Computed values

GGA-PBEsol predicts that CaPtZnAl2 in #107 has a density of states within about 0.2 eV of the Fermi energy of 0.487 states/eV per atom, a Drude plasma energy ħω_p averaged over directions of 5.961 eV, a free-carrier plasma energy in the ab plane of 6.276 eV, a bare c-axis plasma frequency ω_p,c of 5.276 eV, a directionally averaged resistivity–mean free path product of 10.31 10⁻¹⁶ Ω m² and a ρλ figure of merit for basal-plane transport of 9.197 10⁻¹⁶ Ω m². HSE predicts that RhCuAs in #216 has a density of states within about 0.2 eV of the Fermi energy of 0.504 states/eV per atom and an average Fermi velocity of 7.839 10⁵ m/s. HSE predicts that AlPd2Ga in #63 (at the lattice parameters of MgPd2Ga) has a density of states within about 0.2 eV of the Fermi energy of 0.264 states/eV per atom. DFT-LDA gives VPd in P4/nmm (on the lattice of TaPd) a density of states within about 0.2 eV of the Fermi energy of 1.140 states/eV per atom. GGA-PBEsol predicts that BaLaCuO4 in #107 has a density of states within about 0.2 eV of the Fermi energy of 0.263 states/eV per atom. r²SCAN gives TaNbWMo in #99 a density of states within about 0.2 eV of the Fermi energy of 0.640 states/eV per atom, an average Fermi velocity of 6.927 10⁵ m/s, a Drude plasma energy ħω_p averaged over directions of 7.802 eV, a free-carrier plasma energy in the ab plane of 7.849 eV, a bare c-axis plasma frequency ω_p,c of 7.708 eV and a directionally averaged resistivity–mean free path product of 7.218 10⁻¹⁶ Ω m². SCAN predicts that Hf3ZrSn2C2 in #156 has a density of states within about 0.2 eV of the Fermi energy of 0.362 states/eV per atom. GGA-PBEsol predicts that Hf2In2N in #166 (at the lattice parameters of Ti2In2N) has a density of states within about 0.2 eV of the Fermi energy of 0.363 states/eV per atom.